Computed values

HSE06 predicts that a defect pair of a vanadium interstitial defect and a substitutional Au dopant in diamond cubic Si (charge +2, spin 1, about C2v symmetry, nucleus: Si with 4 Si at 2.35 to 2.42 Å and 1 V at 2.77 Å, 2.77 Å from the atom with the most spin, mean of 4 alike) (remark: the isotropic part lacks core polarization) has a ²⁹Si isotropic hf coupling (Axx + Ayy + Azz)/3 of -1.33 MHz and an anisotropic ²⁹Si hyperfine constant b (A∥ = a + 2b) of -4.11 MHz.
HSE06 predicts that Cu replacing Si (Cu_Si) in β-SiC (3C polytype, charge 0, spin 3/2, about Td symmetry, nucleus: Si with 4 C at 1.88 to 1.89 Å, 6.17 Å from the atom with the most spin, mean of 12 alike) (remark: the isotropic part lacks core polarization) has a ²⁹Si isotropic hf coupling (Axx + Ayy + Azz)/3 of -0.27 MHz and an anisotropic ²⁹Si hyperfine constant b (A∥ = a + 2b) of -0.28 MHz.